First-principles data

| Compound | Symmetry | System | Method | Remark | Result |
|---|---|---|---|---|---|
| clean monoclinic HfO₂(001) slab | - | F atom (in C5HF6O2; bonded to C; F-C 1.32 Å; one of 2 alike) of reacted hexafluoroacetylacetone (enol) (split into C5HF6O2 (on Hf and O) and H (on O)), 0.95 nm⁻² coverage | HSE06 ΔSCF on r²SCAN+rVV10 geometries | not checked against measurements; the surface is metastable, as it has a lower form; other products may be lower | core-level F 1s binding-energy shift (relative to F bonded to C in gaseous Hhfac, F-C 1.35 Å) -1.09 eV |
| bare α-Al₂O₃ (0001) substrate | - | F atom (bonded to S; F-S 1.60 Å) of intact adsorbed SF4, 0.73 nm⁻² coverage | r²SCAN ΔSCF on r²SCAN+rVV10 geometries | not checked against measurements; partly dissociated, with a bond stretched by over 18%; at best metastable, as a reacted form is lower; less sure, as electrons probably drifted into a level that the hole pulls down | core-level F 1s binding-energy shift (relative to F bonded to S in gaseous SF4, 1.56 Å from its heavy neighbour) -2.45 eV; final-state (screening) part of the F 1s shift (relative to F bonded to S in gaseous SF4, 1.56 Å from its heavy neighbour) -1.95 eV |
| clean AlN(101̄0) | - | F atom (bonded to C, and to Al of the surface; F-C 1.43 Å, F-surface Al 1.97 Å) of intact adsorbed hexafluoroacetylacetone (enol), 1.08 nm⁻² coverage | PBEsol ΔSCF on r²SCAN+rVV10 geometries | not checked against measurements; at best metastable, as a reacted form is lower | core-level F 1s binding-energy shift (relative to F bonded to C in gaseous Hhfac, a mean over 3 such atoms) -0.67 eV |
| Si(100)-(2×1) with every dimer capped by one OH and one H, the OH groups aligned on one side of the row | - | F atom (in a molecule with no bond to the surface; bonded to Cl; accepting an H bond from O; one of 2 alike) of intact adsorbed ClF3, 0.85 nm⁻² coverage | PBEsol ΔSCF on r²SCAN+rVV10 geometries | not checked against measurements; the surface is metastable, as it has a lower form; at best metastable, as a reacted form is lower; less sure, as electrons probably drifted into a level that the hole pulls down | core-level F 1s binding-energy shift (relative to F bonded to Cl in gaseous ClF3, F-Cl 1.71 Å) -3.70 eV |
| NH₂/NH-terminated β-Si₃N₄(0001) with 6.0 NH₂ nm⁻² and 6.0 NH nm⁻² | - | F atom (in C5H4F3O2, which has no bond to the surface; bonded to C; one of 3 alike) of reacted trifluoroacetylacetone (enol) (split into C5H4F3O2 (with no bond to the surface) and H (on N)), 0.67 nm⁻² coverage | r²SCAN ΔSCF on r²SCAN+rVV10 geometries | not checked against measurements; other products may be lower | core-level F 1s binding-energy shift (relative to F bonded to C in gaseous Htfac) -2.14 eV; initial-state part of the F 1s shift (relative to F bonded to C in gaseous Htfac) -1.06 eV; final-state (screening) part of the F 1s shift (relative to F bonded to C in gaseous Htfac) -1.08 eV |
| hydroxylated bixbyite In₂O₃(111) surface with 3.4 bridging OH groups per nm² | - | F atom (in F5W; bonded to W; F-W 1.84 Å; one of 2 alike) of the adsorbed product of the step O-H* + WF6 → O-WF5* + HF, 0.56 nm⁻² coverage | HSE06 ΔSCF on r²SCAN+rVV10 geometries | not checked against measurements; the product may have lower forms; less sure, as electrons probably drifted into a level that the hole pulls down | core-level F 1s binding-energy shift (relative to F bonded to W in gaseous WF6) -2.65 eV |
| bare Rh(111) | - | F atom (bonded to 3 Rh of the surface; one of 2 alike) of the adsorbed product of the step WF5* → WF4* + F* (earlier: WF6 dissociates at its bond to F), coverage 1.01 per nm² | RPBE ΔSCF on r²SCAN+rVV10 geometries | not checked against measurements; the product may have lower forms | core-level F 1s binding-energy shift (relative to F bonded to W in gaseous WF6, after adding the adsorbate-free surface's work function) -5.47 eV |
| hydroxyl-terminated hexagonal La₂O₃(0001) with a surface OH density of 10.0 nm⁻² | - | F atom (bonded to Mo, and to La of the surface; accepting 2 H bonds from O) of intact adsorbed MoF6, 0.83 nm⁻² coverage | PBEsol ΔSCF on r²SCAN+rVV10 geometries | not checked against measurements; one of several forms of this termination; the surface is metastable, as it has a lower form; a bond of the surface opens; a little less sure, as it converged slowly | core-level F 1s binding-energy shift (relative to F bonded to Mo in gaseous MoF6) -4.77 eV |
| Ru(0001) surface with a 1/4 ML p(2×2) oxygen adlayer in hcp hollow sites | - | F atom (bonded to C, and to Ru of the surface) of intact adsorbed CH2F2, 0.99 nm⁻² coverage | r²SCAN ΔSCF on r²SCAN+rVV10 geometries | not checked against measurements | core-level F 1s binding-energy shift (relative to F bonded to C in gaseous CH2F2, after adding the adsorbate-free surface's work function) -1.63 eV; initial-state part of the F 1s shift (relative to F bonded to C in gaseous CH2F2, after adding the adsorbate-free surface's work function) 1.33 eV; final-state (screening) part of the F 1s shift (relative to F bonded to C in gaseous CH2F2, after adding the adsorbate-free surface's work function) -2.96 eV |
| clean monoclinic ZrO₂(1̄11) slab | - | F atom (bonded to B, and to Zr of the surface; one of 2 alike) of intact adsorbed BF3, 0.75 nm⁻² coverage | r²SCAN ΔSCF on r²SCAN+rVV10 geometries | not checked against measurements | core-level F 1s binding-energy shift (relative to F bonded to B in gaseous BF3) -3.66 eV; initial-state part of the F 1s shift (relative to F bonded to B in gaseous BF3) -1.26 eV; final-state (screening) part of the F 1s shift (relative to F bonded to B in gaseous BF3) -2.40 eV |
| cubic Sc2O3 | Ia-3 | F on O's site next to F on O's site, charge -2, atom: F with 3 Sc at 2.04 to 2.19 Å, 1 F at 2.38 Å and 2 O at 2.59 to 2.64 Å, part of the defect | HSE06 ΔSCF on r²SCAN geometries | such values missed their lab check, which had only other elements | core-level F 1s binding-energy shift (relative to F on O's site at charge +1) -1.40 eV |
| bare Ge(100), with buckled dimers (p(2×2)) | - | F atom (in F2S; bonded to S; one of 2 alike) of reacted SF4 (split into F2S (on Ge) and 2 × F (on Ge)), coverage 0.78 per nm² | HSE06 ΔSCF on r²SCAN+rVV10 geometries | not checked against measurements; other products may be lower; less sure, as electrons probably drifted into a level that the hole pulls down | core-level F 1s binding-energy shift (relative to F bonded to S in gaseous SF4, a mean over 4 such atoms) -3.06 eV |